[transition-state theory on rev-vdW-DF2//r2SCAN+rVV10] amorphous HfO2 with 6.7 OH per 100 Å² of surface, reaction O-H* + Hf(NEtMe)4 → O-Hf(NEtMe)3* + HNEtMe (Hf(NEtMe)4 = tetrakis(ethylmethylamido)hafnium) at a full inhibitor layer of aniline (bound by aniline + OH* → C6H6N* + H2O; 4.2 per nm²), 1.19 nm² slab cell, gas phase at 10 Pa (remark: not checked against measurements; a surface atom is drawn up, over an unknown barrier; an unconfirmed saddle; crowded by its periodic images; one patch of a glass that a learned potential made; with estimated vibrations): common logarithm of the net per-site reaction rate in s⁻¹ at 150 °C, competition from other reactions ignored = -25.9, common logarithm of the net per-site reaction rate in s⁻¹ at 250 °C, competition from other reactions ignored = -22.3, common logarithm of the net per-site reaction rate in s⁻¹ at 350 °C, competition from other reactions ignored = -19.9
[DD-PBE0 on HSE06 geometries] cubic In2O3, sodium at the indium position, charge -1, spin 1/2, on the In site with 6 O at a mean 2.18 Å, about C1 symmetry, nucleus: In with 6 O at 2.15 to 2.22 Å, 4.54 Å from the atom with the most spin (remark: this charge is never the stable one; the isotropic part lacks core polarization): ¹¹⁵In isotropic hyperfine constant = -29.9 MHz, ¹¹⁵In dipolar hyperfine coupling T (A∥ = A_iso + 2T) = 1.24 MHz
[harmonic transition-state theory on rev-vdW-DF2] the reaction WCl5* + Si* → WCl4* + SiCl* on W(110) (remark: this method missed its lab check on barriers; a lower minimum lies just before the saddle; only an estimate, as no saddle converged): log₁₀(k1/s⁻¹), forward step, per site with θ = 1 for each adsorbed reactant, T = 200 °C = 4.9, log₁₀(k1/s⁻¹), forward step, per site with θ = 1 for each adsorbed reactant, T = 300 °C = 6.3, log₁₀(k1/s⁻¹), forward step, per site with θ = 1 for each adsorbed reactant, T = 400 °C = 7.3
[RPBE//rev-vdW-DF2] overall reaction TaCl5(g) + (13/2) SiHCl3(g) = TaSi2(s) + (9/2) SiCl4(g) + (13/2) HCl(g) (remark: this method missed its lab check, putting depositions too far uphill): electronic energy change of the reaction, ΔE = 3.93 eV, reaction Gibbs energy at 200 °C with all gaseous species at partial pressures of 1 bar = 2.13 eV, reaction Gibbs energy at 300 °C with all gaseous species at partial pressures of 1 bar = 1.78 eV, reaction Gibbs energy at 400 °C with all gaseous species at partial pressures of 1 bar = 1.43 eV
[r2SCAN+rVV10] polar Pca2₁ Hf0.5Zr0.5O2 containing Cd on 9.38% of cation sites together with compensating O-site vacancies on 4.69% of O sites, cell and ions relaxed to zero stress, single Zr15Hf14Cd3O61 SQS cell (remark: the polar phase is strongly distorted; a more distorted form of the stress-free polar phase is lower): crystal volume per cation-sublattice site = 33.88 Å³, average polar distortion amplitude per anion, measured from the fluorite positions = 0.182 Å
[r2SCAN] InGaZnO4 (amorphous, low density, 4.75 g/cm³), In atom (bonded to 5 O; 3.92 Å from the defect) at an O vacancy holding one H (charge -1; as H on metal; the missing O was bonded to 3 In; nearest metals In at 2.0 Å, In at 2.6 Å, In at 2.9 Å, Zn at 3.1 Å and In at 3.6 Å) (remark: not checked against measurements; a learned potential made the glass; metals trap two of the electrons, and in HSE06 such forms are almost never as stable as charge +1; without the cell's charged background, about 0.2 eV higher per unit of positive charge; with the core hole its sign may differ): In 1s binding energy shift in the initial-state approximation, relative to the In mean in the pristine film = -0.04 eV, change in the atom's initial-state In 1s binding energy on introducing the defect = 0.30 eV
[r2SCAN+rVV10] atom of fluorine adsorbed on NH2- and H-functionalized Si(100)-2×1 (one of each on every dimer, NH2 groups aligned on the same side of the row), coverage of 0.85 nm⁻² (remark: a bond of the surface opens): shortest adsorbate–surface F–Si distance = 1.62 Å
[optB88-vdW//rev-vdW-DF2] reaction Rh(cod)* + O* → Rh* + cyclo[CH(O)CH2CH2CHCHCH2CH2CH]* on Rh(211), cod: 1,5-cyclooctadiene (remark: the same calculation in rev-vdW-DF2 missed its lab check; the saddle has no imaginary mode on a rigid slab; the saddle is only one stage's, and another may be higher; DFT didn't follow the whole path): activation energy relative to the separately adsorbed reactants = 2.67 eV
[r2SCAN+rVV10//rev-vdW-DF2] SiBr3I adsorbed on Si-terminated TiSi(210) (axes b < c < a) (remark: the same calculation in rev-vdW-DF2 missed its lab check; some starts fell apart, so it may be short-lived): surface binding energy of the adsorbate, Eb (negative if bound) = -0.94 eV, formation energy w.r.t. HBr(g) + SiH4(g) + HI(g) + H2(g) = -3.96 eV
[r2SCAN+rVV10//rev-vdW-DF2] SiH* → H* + Si* on SiCl-precovered Mo(110) (7.1 SiCl/nm²), lateral cell area: 1.12 nm² (remark: the same calculation in rev-vdW-DF2 missed its lab check on clean surfaces' barriers; the barrier may be far too high, as the top wasn't joined to the reactant; no saddle, as the path falls straight to the products): energy of the highest point on the proposed path relative to the adsorbed reactant = 1.88 eV, energy of the highest point on the proposed reaction path with respect to the isolated adsorbed products = 1.10 eV
[HSE06] BaSn (Cmcm), r2SCAN structure, axes c < a < b: ballistic-limit conductance per cross-sectional area, current crossing the (111) plane = 0.101 ×10¹⁵ S/m²
[DD-PBE0 on HSE06 geometries] AlN, nitrogen self-interstitial, charge +2, spin 1/2, about C1 symmetry, nucleus: N with 4 Al at 1.82 to 1.91 Å, 2.84 Å from the atom with the most spin (remark: the sign means little, as η is near 1): ¹⁴N quadrupole coupling constant e²qQ/h = 0.35 MHz
[PBEsol on HSE06 geometries] monoclinic ZrO2 (P21/c), vacancy of O next to interstitial H, charge -2, spin 1/2, on the O site with 4 Zr at a mean 2.21 Å, about C1 symmetry, nucleus: Zr with 6 O at 2.11 to 2.29 Å, with the most spin (remark: hardly checked against measurements for such a metal; much of the isotropic part may be the PAW potential's error; the isotropic part is numerically unsure by about 3 MHz; the orbital term is left out, and may be large; the isotropic part lacks core polarization): ⁹¹Zr isotropic hyperfine coupling constant = 20.7 MHz
[DD-r2SCAN] wurtzite BeO (P63mc), fluorine at the oxygen position, lowest-energy configuration for each charge state (remark: not checked against measurements): relaxation volume in charge state -1 with the Fermi level at the valence band maximum = 8.8 Å³, relaxation volume of the defect with charge -1, electron chemical potential at the CBM = 0.7 Å³, ∂E^f/∂ε_biax, (001) plane, tensile ε > 0, q = -1, EF = VBM = -124 meV/%, rate of change of the formation energy with uniaxial-stress tensile strain along [100], q = -1, Fermi energy at the valence band edge, lowest value over orientations = -52 meV/%, maximum strain derivative of the defect formation energy over orientations, uniaxial tension along [100], charge state -1, Fermi level at the VBM = -35 meV/%
[r2SCAN+rVV10//rev-vdW-DF2] SiCl on Si-terminated C54-TiSi2(111) (remark: the same calculation in rev-vdW-DF2 missed its lab check): energy of formation from SiH4(g), HCl(g) and H2(g) = -0.91 eV
[r2SCAN] hafnon (HfO4Si), germanium at the hafnium position, q = -2: average net Bader charge of 4 oxygen atoms at a distance of 2.2 Å from the defect centre = -1.49 e, average net Bader charge of 4 oxygen atoms at a distance of 2.5 Å from the defect centre = -1.49 e, average net Bader charge of 2 silicon atoms at a distance of 3.0 Å from the defect centre = 3.22 e, average net Bader charge of 4 hafnium atoms at a distance of 3.6 Å from the defect centre = 2.73 e, Bader effective charge of an individual Si atom at a distance of 3.7 Å from the defect center = 3.21 e
[PBE0-D3(BJ)//ωB97X-D3(BJ)] gas-phase dissociative attachment (e + TiCl(OH)2 → OH⁻ + TiCl(OH)) (remark: not checked against measurements): thermochemical threshold at 0 K = 3.34 eV
[ωB97X-D3(BJ)] gaseous SbOF2⁻, singlet, anion of: difluorooxoantimony: r(Sb-O) = 1.817 Å, Sb–F distance (center to ligand) = 1.977 Å, F–Sb–F interatomic angle = 92 deg, θ_F-Sb-O = 103 deg
[r2SCAN on r2SCAN+rVV10 geometries] organosilica glass (SiCOH) with equimolar CH3 and Si (model composition Si22C22O33H66), one NH3 molecule, deepest energy well in a single cell, centered 2.51 Å from the closest atom of the undisturbed matrix, with a closest contact of 2.35 Å between H and O (remark: not checked against measurements; the glass is a bond-switching model): insertion energy (from the gas phase, negative when bound) = -0.27 eV
[ωB97M-V/SMD//B3LYP-D4] transition state in the aqueous cleavage of the Ge-Si bond of GeH2(SiH3)-SiH3 (a cluster model of SiGe) by HCl, 3 further explicit waters, etchant at 1 mol/L, its parts already together, direct path with no adduct; at this point: Ge-Cl forms, Ge-Si breaks and H transfer: Ge(central)–Si(leaving) Wiberg index = 0.15, net atomic charge of the germanium centre from intrinsic atomic orbitals = 0.41 e, q_IAO(leaving Si) = -0.09 e, Ge-Cl WBO (bond being formed) = 0.70
[scalar-relativistic Hartree-Fock] pair of neutral Al and Kr atoms in vacuum, lowest-lying state found, measured from the free-atom dissociation limit (remark: not checked against measurements): interatomic potential at 3 Å = 0.300 eV, interatomic potential at 3.25 Å = 0.161 eV
[HSE06 ΔSCF on r2SCAN geometries] alpha-Al2O3, complex formed by germanium at the aluminum position and chlorine at the oxygen position, charge 0, atom: Al with 5 O at 1.79 to 2.01 Å and 1 Cl at 2.13 Å, 2.1 Å from the defect (remark: such values missed their lab check, which had only other elements): Al 2p core-level shift relative to the perfect crystal = 0.01 eV
[PBE0-D4//rev-vdW-DF2] solid Ru(C9H15O2)3 (C9H15O2 has SMILES CCCCC(C(C)=O)=C(C)[O-]), molecular solid, space group: P-1, formula units per primitive cell: 2, packing: hypothetical, from the Co analog (remark: the same calculation in rev-vdW-DF2 missed its lab check on differences between like compounds): static-lattice sublimation energy = 172.8 kJ mol⁻¹, ΔH_subl at 298 K (est., static energy less 2RT) = 167.9 kJ mol⁻¹, dispersion component (D4) of the static energy of sublimation = 184.9 kJ mol⁻¹
[RPBE//rev-vdW-DF2] the reaction CH2CHCHCH2* → CH2CHCCH2* + H* on Ru(10-15): activation energy from the adsorbed reactant = 1.23 eV, transition-state energy relative to the gas-phase reactant = -0.80 eV
[r2SCAN + a Boltzmann size-effect model] Al5W (P6322), (10-10) top surface, current in that plane and perpendicular to [-12-10], single crystal with fully diffuse surfaces (remark: not checked against measurements; its bulk resistivity comes from a calculation that missed its lab check): 295 K resistivity of a 5 nm-thick film = 45.7 μΩ-cm, 295 K resistivity of a 10 nm-thick film = 30.6 μΩ-cm, 295 K resistivity of a 20 nm-thick film = 22.0 μΩ-cm
[ωB97M-V//ωB97X-D3(BJ)] the gas-phase dissociation RhBr4⁺ → RhBr3 + Br⁺ (remark: not checked against measurements; a ground state's spin is unsure): ΔE_diss(0 K) = 3.71 eV
[HSE06] Au on Pt's site beside a vacancy of Se in free-standing monolayer 1T-PtSe2 (remark: depends on the cell's size; a hybrid suits the metal reservoir poorly; a lower bound, as the guest's own compounds aren't counted; not checked against measurements): formation energy in charge state 0, Pt-rich conditions, with Au in equilibrium with fcc Au = 2.65 eV, formation energy in charge state 0, Se-rich conditions, with Au in equilibrium with fcc Au = 1.88 eV
[HISS] amorphous indium zinc oxide (1:1 In:Zn) with one O replaced by Cl, O position with first-shell In at 2.08, 2.12, 2.15 Å in the undefected host, EF at the CB minimum, (1/2)Cl2 and (1/2)O2 as energy references (remark: a learned potential made the glass; not checked against measurements; one site in one model; may include the glass's own relaxation; includes a lasting rearrangement of the glass): energy of formation for charge state +1 = 1.75 eV
[PBEsol] Au(110) substrate with a pseudomorphic Re coating (remark: the same calculation in r2SCAN+rVV10 missed its lab check on wetting): energy cost per atom of growing monolayer 3 from strain-free bulk metal = -0.20 eV
[CCSD(T)//ωB97X-D3(BJ)] gas-phase electron-impact dissociative ionization InCl2 + e⁻ → Cl⁺ + InCl + 2e⁻ (remark: not checked against measurements): thermochemical threshold at 0 K = 14.66 eV
[r2SCAN+rVV10] wurtzite-type ZnO with strontium substituted on 16.7% of the cation sites, cell and ions relaxed to zero stress, single Zn40Sr8O48 SQS cell (remark: this method missed its lab check): basal-plane high-frequency permittivity ε∞,11, 3 ∥ c = 4.16, high-frequency dielectric constant parallel to the c axis = 4.19
[RPBE on r2SCAN+rVV10 geometries] one Ir atom on free-standing monolayer 1H-MoSe2 with one Mo vacancy (remark: not checked against measurements; a trap on the path costs more to leave; leaving the opening costs more): Eb for penetration through the sheet, from the landing site = 0.14 eV